non-crystalline In-Ga oxide of metal composition In:Ga = 1:1, Ga atom (bonded to 4 O; 3.85 Å from the defect) at interstitial H (charge -1; as H on metal; nearest metals Ga at 1.8 Å, In at 2.0 Å, In at 2.7 Å, In at 3.1 Å and In at 3.4 Å)
functional: r2SCAN
remark: such values missed their lab check; a learned potential made the glass; usually not the lowest form at this charge; includes a lasting rearrangement of the glass
⁷¹Ga QCC (C_Q): 13.6 MHz
η (EFG): 0.30

HfO2 in Pca21, vacancy of Hf, charge -3, spin 1/2, about C1 symmetry, nucleus: Hf with 7 O at 2.02 to 2.24 Å, 2.11 Å from the atom with the most spin
functional: r2SCAN on HSE06 geometries
remark: this charge is never the stable one; the electron may be partly the host's own; the isotropic part lacks core polarization
isotropic hyperfine coupling constant of ¹⁷⁷Hf: -19.8 MHz
b(¹⁷⁷Hf) in A∥ = a + 2b: 1.10 MHz

lone Au ad-atom on Cu(111), adsorption only, no surface reaction
functional: PBEsol
remark: the same calculation in r2SCAN+rVV10 missed its lab check
adatom adsorption energy vs. free atom, sign chosen so that positive means bound: 3.32 eV

the aqueous cleavage of the Si-Si bond of Si(SiH3)2(OH)-SiH3 (a cluster model of silicon) by acid hydrolysis with H3O⁺, 3 further explicit waters, etchant at 1 mol/L, direct path with no adduct
functional: ωB97M-V/SMD//B3LYP-D4
remark: this method missed its lab check; probably too high, as the hydronium must stay beside the bond
free energy of activation ΔG$_{act}$ (25 °C, max. rise from reactants or any prior minimum): 160.5 kJ mol⁻¹
base-10 logarithm of the per-bond Eyring rate in s⁻¹ at 25 °C and an etchant concentration of 1 mol L⁻¹: -15.3
per-bond log_10(k$_{TST}$/L mol⁻¹ s⁻¹) at 25 °C in the dilute limit: -15.3